Calculated properties

- AlMe3 on F-terminated Si(100)-(2×1) with one F per dimer atom, molecular adsorption, coverage 0.85 nm⁻²: ωB97M-V//r2SCAN+rVV10 (remark: not checked against measurements; at best metastable, as a reacted form is lower in r2SCAN+rVV10) adsorption energy referenced to ½ (AlMe3)2 -0.21 eV
- single Al vacancy on Al3Nb(103) (D0_22 phase, Al termination), unreconstructed, termination with the lowest surface energy: RPBE (remark: not checked against measurements; uses lower magnetic states in which it wasn't relaxed; this ideal face wouldn't be stable in equilibrium) effective formation energy (stoichiometric bulk reference, 300 °C) 0.13 eV
- gas-phase dissociative ionization e⁻ + SiMe(CF3) → Si(CF3) + CH3⁺ + 2 e⁻: B2GP-PLYP-D3(BJ)//ωB97X-D3(BJ) (remark: not checked against measurements) thermochemical threshold Eth(0 K) 12.96 eV
- bare (110) face of tungsten, reaction [C4H10O3P]* + MoOCl4 → Cl* + [C4H10O3P]MoOCl3* at a full inhibitor layer of butylphosphonic acid (bound by BuPO3H2 → PC4H10O3* + ½ H2; 5.4 per nm²), less one molecule per cell,, 1.48 nm² supercell, gas pressure 10 Pa: transition-state theory on r2SCAN+rVV10 (remark: not checked against measurements; each molecule is taken to wait as the bound ion; from a constrained structure, not a true saddle; the adsorbed precursor is ionized, so this holds only at about one per cell; the reference layer relaxed to a lower form; with estimated vibrations) log10 of the frequency factor for reaction of the adsorbed molecule in s⁻¹ at 400 °C 11.8, log10[k(400 °C)/s⁻¹] for the adsorbed precursor state reacting 2.8
- gas-phase reaction GeFCl3 → GeCl3 + F: ωB97M(2)//PBE0-D3(BJ) bond dissociation enthalpy at 298 K 503.2 kJ/mol
- Ce-doped tetragonal HfO2 (P42/nmc) with 25% of the cation sites substituted, cell and ions relaxed to zero stress, single Hf24Ce8O64 SQS cell: HSE06 on r2SCAN+rVV10 geometries (remark: not checked against measurements; the tetragonal cell is distorted, and is tetragonal only on average) theoretical E_gap (counting any defect levels) 3.73 eV
- the gas-phase dissociative electron attachment e⁻ + Cu(OH)(Me-amd) → Cu(Me-amd) + OH⁻, Me-amd: N,N'-dimethylacetamidinato: PBE0-D3(BJ)//ωB97X-D3(BJ) (remark: not checked against measurements) thermochemical threshold Eth(0 K) 1.70 eV
- F-adsorbed Al(100) (θ = 25.1 F/nm², initially adsorbate-free surface), 1.27 nm² supercell: r2SCAN+rVV10 (remark: a rebuilt layer, which a real surface needn't reach; from a provisional projection) ICOHP_avg before modification (unbroken backbonds to Al neighbors, lifted surface Al coordinated to 6 added F) -2.58 eV, average ICOHP of the intact back bonds to Al after modification, for a lifted surface Al atom bonded to 6 added F -0.75 eV